At the rev-vdW-DF2//r2SCAN+rVV10 level, the etch step (*Ge)2GeBr2 → the surface without it + GeBr2(g) (GeBr2 leaving; once the site has reacted with 1 HBr) on Br-Ge(111) surface with each top Ge atom singly terminated (1.25 nm² supercell) (remark: r2SCAN+rVV10 missed its lab check on barriers; includes the relief of any strain from the step before; includes the strain of a crowded layer) shows an activation barrier of -0.12 eV, a reverse barrier (from the adsorbed products) of 0.57 eV and an overall barrier (largest rise from any state to a later one, desorption included) of 0.49 eV.

At the ωB97M-V//r2SCAN+rVV10 with a CCSD(T) cluster correction level, the reaction O-SiCl3* + NH3 → O-SiCl2(NH2)* + HCl (co-reactant's ligand exchange; following O-H* + SiCl4 → O-SiCl3* + HCl; the grafted Si is bonded to one O of the surface) on α-cristobalite SiO2(101) surface with a single-silanol density of 4.9 nm⁻² (surface cell area 1.63 nm²) (remark: r2SCAN+rVV10 missed its lab check on barriers) shows an activation barrier (largest rise from a minimum to a saddle) of 0.66 eV and a transition-state energy (relative to the separated reactants) of 0.01 eV.

At the HSE06-D3(BJ)//r2SCAN+rVV10 level, the etch step (*Si)2(*SiH)Si(NH2) + HF(g) + H2O(g) → (*Si)(*SiH)SiF(NH2) + *SiH + H2O(g) (HF breaking the Si-Si back bond, with H2O as the proton's relay) on (100) face of silicon in the 2×1 reconstruction, with each dimer passivated by one NH2 and one H and NH2 confined to one side of the row (1.18 nm² supercell) (remark: r2SCAN+rVV10 missed its lab check on barriers) shows an activation barrier (from the adsorbed state) of 2.35 eV.

According to RPBE//r2SCAN+rVV10, the reaction N-H* + Al(OiPr)3 → N-Al(OiPr)2* + iPrOH (first ligand exchange) on (0001)-oriented beta-Si3N4 with surface concentrations of 6.0 NH2/nm2 and 6.0 NH/nm2 (1.50 nm² surface cell) (remark: r2SCAN+rVV10 missed its lab check on barriers) has an activation barrier (from the adsorbed state) of 1.17 eV, a transition-state energy (relative to the separated reactants) of 0.61 eV and a reverse barrier (from the adsorbed products) of 0.35 eV.

According to RPBE//r2SCAN+rVV10, the etch step H2O2(g) → H2O (near the surface, with no covalent bond to it) + O (on a further Si and a further Si), with the surface's Si-Si parted (the first reaction of H2O2 near the Si-Ge back bond of (*Ge)2(*GeH)SiH) on H/Si0.5Ge0.5(100)-(2×1) at a coverage of one H on each dimer atom (near the site: one Ge that starts bonded to Si at 2.39, Si at 2.40, Si at 2.44 and Ge at 2.45 Å, 1.22 nm² cell) (remark: r2SCAN+rVV10 missed its lab check on barriers; another bond may react more easily; one random arrangement of the alloy) has an activation barrier (from the adsorbed state) of 0.82 eV, a transition-state energy (relative to the separated reactants) of 0.95 eV, a reverse barrier of 4.94 eV and an overall barrier (largest rise from any state to a later one) of 0.95 eV.